{"compound": "gallium(III) nitride", "system": "Ca–vacancy complex (Ca_Ga–V_N), total spin moment of 0 μB in the +2 charge state and 1 μB in the +1 charge state", "method": "DD-r2SCAN", "mass-weighted structural difference ΔQ = (Σ mi ΔR_i²)^½ between charge states +2 and +1 [amu^½ Å]": 3.89, "largest shift in atomic position between the relaxed +2 and +1 charge states [angstrom]": 0.26}
{"compound": "interstitial H near the interface of SiO2 on Si0.75Ge0.25(110) strained to Si", "system": "0.1 Å into the Si0.75Ge0.25 from interface 2, bonded to 1 O at charge +1, bonded to 1 Si at charge -1", "method": "hybrid DFT (HSE06)", "remark": "one site in one model; a metastable level; this method missed its lab check; includes rebonding", "mass-weighted atomic displacement on charge capture or emission, ΔQ (0/-1) [amu^½ Å]": 10.2}
{"compound": "alpha-quartz SiO2", "space_group": "P3221", "system": "interstitial Fe, net spin 4 μB at charge +2 and 3 μB at charge +1", "method": "DD-r2SCAN", "mass-weighted structural difference ΔQ = (Σ mi ΔR_i²)^½ between charge states +2 and +1 [amu^½ Å]": 7.34, "largest shift in atomic position between the relaxed +2 and +1 charge states [angstrom]": 0.78}
{"compound": "beta-trisilicon tetranitride", "space_group": "No. 176", "system": "Sb-on-N substitution (Sb_N), nitrogen site having 3 silicon neighbours, mean distance 1.74 Å, excess of spin-up over spin-down worth 1 μB at charge +3 and 0 μB at charge +2, charge +2 relaxed to a metastable form", "method": "DD-r2SCAN", "remark": "it has rearranged away from the named sites", "mass-weighted structural difference ΔQ = (Σ mi ΔR_i²)^½ between charge states +3 and +2 [amu^½ Å]": 2.00, "largest shift in atomic position between the relaxed +3 and +2 charge states [angstrom]": 0.15}
{"compound": "monoclinic hafnium dioxide", "space_group": "No. 14", "system": "In–vacancy complex (In_Hf–V_O), O sublattice position coordinated by 3 Hf atoms, mean separation 2.08 Å, total spin magnetization 0 μB (charge state +1), 1 μB (charge state 0)", "method": "hybrid DFT (HSE06)", "remark": "one charge is never the lowest (negative U)", "mass-weighted structural difference ΔQ = (Σ mi ΔR_i²)^½ between charge states +1 and 0 [amu^½ Å]": 4.46, "largest shift in atomic position between the relaxed +1 and 0 charge states [angstrom]": 0.32}
{"compound": "hafnium zirconate", "space_group": "No. 7", "system": "vacancy on the Zr sublattice (V_Zr), spin state with total moment 1 μB for defect charge -3 and 0 μB for defect charge -4, metastable form of the defect at charge -4", "method": "HISS", "remark": "one charge is never the lowest (negative U)", "mass-weighted structural difference ΔQ = (Σ mi ΔR_i²)^½ between charge states -3 and -4 [amu^½ Å]": 3.34, "largest shift in atomic position between the relaxed -3 and -4 charge states [angstrom]": 0.27}
{"compound": "sapphire (aluminium oxide)", "system": "vacancy on the Al sublattice (V_Al), total spin moment of 3 μB in the 0 charge state and 2 μB in the -1 charge state", "method": "DD-r2SCAN", "remark": "the spin is unsure", "mass-weighted structural difference ΔQ = (Σ mi ΔR_i²)^½ between charge states 0 and -1 [amu^½ Å]": 1.59, "largest shift in atomic position between the relaxed 0 and -1 charge states [angstrom]": 0.17}
{"compound": "H interstitial near the interfaces of a HfO2/SiO2/Si(110) gate stack", "system": "2.7 Å into the amorphous SiO2 from interface 3, the second interface of SiO2 with HfO2, bonded to 1 O at charge +1, bonded to 2 Hf at charge -1", "method": "hybrid DFT (HSE06)", "remark": "one site in one model; one charge is only metastable; its depth differs with its charge; this method missed its lab check; includes rebonding", "mass-weighted atomic displacement on charge capture or emission, ΔQ (0/-1) [amu^½ Å]": 16.1}